Computed values

Tl2VCl5F (I4mm) | PBEsol (remark: doubtful: the cell and its end members may not have kept one structure) | energy of mixing from Tl2VF6 and Tl2VCl6 in the Fm-3m structure: -5.414 meV/atom